anatase TiO2 [I41/amd], (100) surface, 7.6 Å film | HSE06 | theoretical minimum direct energy gap 4.349 eV [observed: bulk TiO2 (anatase, I41/amd): smallest direct gap = 3.5 eV]
ordered Sn₀.₅Ge₀.₅Te [Cm, No. 8] | HSE06 | theoretical minimum direct energy gap 0.519 eV